First-principles data

PtPd2Al (P4/mmm) by GGA-PBEsol => energy of formation -0.7 eV/atom
PdSn2 (Fm-3m), -1.5% uniaxial strain parallel to [001] by PBEsol+DMFT => largest lasting moment of a d shell in the paramagnet 0.020 μB, largest instantaneous moment of a d shell 0.711 μB, mass enhancement of the quasiparticles 1.007